Calculated properties

DFT (PBEsol) predicts that aluminum zirconium oxide (Al₂ZrO₅) (Cmcm) ((001) plane strained biaxially by -0.5%) has a calculated lowest direct bandgap of 4.962 eV.